Calculated properties

scandium(III) nitride (space group Fm-3m), decohesion between adjacent (211) planes, cleavage across an interplanar gap of 0.92 Å, exposing Sc and N atoms on each side by r2SCAN -> areal density of broken bonds 32.3 per nm², P-wave modulus perpendicular to the plane 444 GPa
Y (space group P63/mmc), cleavage on the (0001) plane, cut between atomic planes 2.85 Å apart by r2SCAN (remark: a lower, probably false magnetic state was set aside) -> areal density of broken bonds 25.5 per nm², P-wave modulus perpendicular to the plane 76 GPa
NiAl (space group Pm-3m), cleavage on the (210) plane, cut between atomic planes 0.64 Å apart, with Ni outermost on one side and Al on the other by r2SCAN -> areal density of broken bonds 76.5 per nm², P-wave modulus perpendicular to the plane 292 GPa
gallium sesquioxide (space group C2/m), decohesion between adjacent (101) planes, monoclinic β-Ga₂O₃ type, a > c > b, β = 104°, non-planar cut, two Ga-terminated faces interlocking by 1.27 Å by r2SCAN (remark: this cut was chosen for its relaxed work, and a flat one may break fewer bonds) -> areal density of broken bonds 13.3 per nm²